Computed values

crystal; space group; case; method; DOS near EF (about ±0.4 eV) [states/eV per atom]
CoGe₄Ni; Fmmm; silicon incorporated on the germanium sublattice, 1/16 substitution; BEEF-vdW; 0.389